PET-MAD-S 1.6+D3(BJ) (machine-learned potential) gives rhombohedral ordered In0.5Ga0.5Se (R3m) a heat of formation of -0.7 eV per atom.
GGA-PBEsol gives ScHfCu2 (Pm) a heat of formation of -0.2 eV per atom.
SevenNet-l3i5 (machine-learned potential) predicts that Ba2ZrTiS6 (Pmm2) has a heat of formation of -1.7 eV per atom.
WC gives LiPdGaH6 (P-31c) (remark: doubtful: it includes the strain energy of another functional's geometry) a heat of formation of 0.0 eV per atom.
PET-OMat-S (machine-learned potential) predicts that W2SeTe3 (P-6m2) (P3m1 order with 0% unlike pairs) (remark: doubtful: it includes the strain energy of another functional's geometry) has a heat of formation of -0.2 eV per atom.
r²SCAN gives K3W4O12 (Im-3m) a heat of formation of -2.3 eV per atom.
PET-OMat-S (machine-learned potential) predicts that tetragonal CoRuGeSi (P4mm) has a heat of formation of -0.2 eV per atom.
PET-OMAD-S (machine-learned potential) predicts that orthorhombic Ta2NbC3 (Immm) has a heat of formation of -0.7 eV per atom.
GGA-PBEsol predicts that monoclinic MgBi2SnO6 (Cm) (remark: doubtful: it includes the strain energy of another functional's geometry) has a heat of formation of -1.7 eV per atom.
GGA-PBEsol gives trigonal TaWC (P3m1) a heat of formation of -0.4 eV per atom.
SevenNet-0+D3(BJ) (machine-learned potential) gives rhombohedral LiAsNF (R3m) (remark: doubtful: it relaxed to a cell whose proportions differ from the given one's by over 8%) a heat of formation of -1.2 eV per atom.
MACE-MPA-0 (machine-learned potential) gives rhombohedral Sr4GeSeTe4 (R3m) a heat of formation of -1.4 eV per atom.
SevenNet-l3i5 (machine-learned potential) predicts that trigonal ordered TiSe0.25Te1.75 (P3m1) (remark: doubtful: it includes the strain energy of another functional's geometry) has a heat of formation of -0.7 eV per atom.
PET-OMat-S (machine-learned potential) gives rhombohedral Co3NiGe4 (R3) a heat of formation of -0.2 eV per atom.
GGA-PBE predicts that Co3In2Te2 (R-3m) (spins ferromagnetic) (remark: doubtful: it includes the strain energy of another functional's geometry) has a heat of formation of 0.1 eV per atom.
PET-OMAD-S (machine-learned potential) gives a sheet of HfSSe a heat of formation of -1.4 eV per atom.
PBE+U predicts that orthorhombic Na4Ni2O5 (Fddd) has a heat of formation of -1.4 eV per atom.
r²SCAN predicts that Al2PN (P-4m2) has a heat of formation of -0.9 eV per atom.
revPBE gives Ni2Ge (P63/mmc) a heat of formation of -0.3 eV per atom. When Ni2Ge (Pnma) is measured, the formation enthalpy is -111 kJ/mol.
GGA-PBEsol gives tetragonal ordered Hf0.5Ti0.5S2 (P-4m2) a heat of formation of -1.2 eV per atom.
GGA-PBEsol gives Sc2GaBN4 (Imm2) a heat of formation of -0.7 eV per atom.
GGA-PBE predicts that trigonal Ge2Ga2S5 (P-3m1) (remark: doubtful: it includes the strain energy of another functional's geometry) has a heat of formation of -0.4 eV per atom.
rev-vdW-DF2 predicts that monoclinic TaPtS4 (P2/m) has a heat of formation of -0.8 eV per atom.
GGA-PBE predicts that W4S5Se3 (Cm) (remark: doubtful: it includes the strain energy of another functional's geometry) has a heat of formation of -0.8 eV per atom.